Calculated properties

formula	space group	system	method	remark	result	measured
TlBiSe2	R-3m	-	r²SCAN	-	computed minimum direct band gap 0.464 eV	-
rutile tin dioxide	-	(001) biaxial strain, ε = +1%	SevenNet-l3i5 (machine-learned potential)	without LO-TO splitting	highest phonon wavenumber at q = 0 (without LO–TO splitting) 707 cm^-1	unstrained SnO2 (rutile, P42/mnm): highest zone-centre phonon 776 cm⁻¹ (B2g Raman)
heazlewoodite-type trinickel diselenide	-	(0001) biaxial strain, ε = -1.5%	CHGNet 0.3.0 (machine-learned potential)	-	lowest Γ-point phonon frequency excluding acoustic modes (imaginary reported as negative) 97.52 cm^-1	-
stannite CuZn2GaSe4	I-42m, #121	-	GGA-PBE	-	ΔEf -0.59 eV atom⁻¹	-